DFT results

* AgCu2Sn(11-20) slab (P-6m2), 8.1 Å film: PBEsol (remark: doubtful: the cells may differ in a second way, such as a distortion that only some of them made, so their differences needn't come from the stated change) E_vac − E_F 3.89 eV
* InGa5As6(010) slab (Cm), 12.2 Å film: PBEsol conduction band minimum below the vacuum level 4.14 eV
* Zn3Cd2HgS6 (Pm): PBE0 (remark: doubtful: it includes the strain energy of another functional's geometry) formation energy referenced to the Pm phases of Cd5HgS6 and Zn5HgS6 8.147 meV per atom
* Na2PdC2 (P-3m1), substitutional Rh impurity at the Pd site, 1 in 6: PBEsol net spin magnetisation per cell 1 μB, largest local magnetic moment (spin contribution) 0.420 μB
* Cs2Cd2Cl3Br3 (P-6m2): PBE heat of formation -1.45 eV per atom
* ordered Mg0.75Zn0.25O (C2/m): PBEsol a-axis lattice constant 9.904 Å, unit-cell parameter b 2.991 Å, length of lattice vector c 5.174 Å
* Li4AgF5 (C2/m), neutral native Li interstitial, 30-atom cell, from the pure elements: SevenNet-l3i5 (machine-learned potential) ΔE_f -0.80 eV
* β-Si3N4(0001) slab, 4.4 Å film: SevenNet-0+D3(BJ) (machine-learned potential) surface energy σ 3.08 J/m^2; vs experimental value: Si3N4 (phase not stated): mean surface energy = 1.8 J/m² (powder, clean, not oxidised)
* TiZrNTe2 (R3m), sheet, 1 layer: LDA electronic density of states near the Fermi level (within about 0.2 eV) 0.381 states/eV per atom
* ordered Mg0.5Zn0.5Te (R3m): HSE06 calculated electronic band gap 2.32 eV
* Ga2Al3As3Sb2 (P1), neutral Al-on-Sb antisite (next to 3 Al and 1 Ga), 30-atom cell, from the pure elements: PET-OMat-S (machine-learned potential) ΔE_f 1.76 eV
* Na4PdPtAs4(100) slab (C2/m), 20.4 Å film: PW91 calculated electronic band gap 0.00 eV
* MnP-type WP (Pnma), (100) surface, 5.7 Å film: MACE-MPA-0 (machine-learned potential) surface energy σ 2.27 J/m^2
* GeSi5N8 (Pm): PBE calculated maximum bandgap in the neighbourhood of the Fermi energy 4.097 eV, calculated HOMO-LUMO energy gap ΔE_HL 4.097 eV
* Zr3Ta4C7 (C2/m): AM05 electronic density of states near the Fermi level (within about 0.4 eV) 0.288 states/eV per atom
* HfTi2GeO8 (C222), neutral O monovacancy (next to 1 Hf and 2 Ti), 36-atom cell, from the pure elements: PBEsol ΔE_f 5.54 eV
* Fe2Se3O9 (P63/m), neutral Fe monovacancy, 28-atom cell: r2SCAN (remark: not the ground state) net spin magnetisation per cell 12 μB, largest local magnetic moment (spin contribution) 3.965 μB
* InSb3Se3Te3, ultrathin sheet: HSEsol (remark: doubtful) E_vac − E_VBM 5.64 eV
* MoTe4Br, ultrathin sheet: PBEsol E_vac − E_VBM 5.07 eV
* GeSc2Se4 (I-4m2): LDA (remark: doubtful: it includes the strain energy of another functional's geometry) heat of formation -1.21 eV per atom
* Cr2FeCoO6 (R3): r2SCAN largest local magnetic moment (spin contribution) 3.875 μB
* ReSTe (I-4m2), neutral Te monovacancy, 24-atom cell, from the pure elements: PBE ΔE_f 2.22 eV
* 6H-CdI2 (P3m1), ultrathin sheet, 2 layers: PET-OMAD-S+D3(BJ) (machine-learned potential) cleavage energy E_cl 0.37 J/m^2
* hexagonal BaCoO3: r2SCAN a-axis lattice constant 5.657 Å, length of lattice vector c 4.705 Å; vs experimental value: a = 5.652, c = 4.763 Å (2H-BaNiO3 type)